DFT results

Compound & Symmetry & Method & Result \\
\hline
ordered Hg0.5Zn0.5Se0.5Te0.5 & Pmm2, no. 25 & LDA & bulk modulus 56 GPa \\
CuGaBr4 & I-4, no. 82 & r²SCAN & bulk modulus 10 GPa \\
MgCo2BiO6 & R3, no. 146 & LDA & calculated band gap 0.00 eV \\
ZrW3O8 & Cm, no. 8 & PBEsol & density of states within about 0.4 eV of the Fermi level 0.336 states/eV per atom \\